Calculated properties

bare Ru(0001), reaction HfCp(NMe2)3 → C11H22HfN3* + H* (by C-H scission; HfCp(NMe2)3 = (cyclopentadienyl)tris(dimethylamido)hafnium) at a full inhibitor layer of benzaldehyde (bound by benzaldehyde → C7H5O* + ½ H2; 2.5 per nm²), less one molecule per cell,, 1.57 nm² cell; r2SCAN+rVV10 (remark: not checked against measurements); E(adsorbed products) − E(separated reactants) -1.06 eV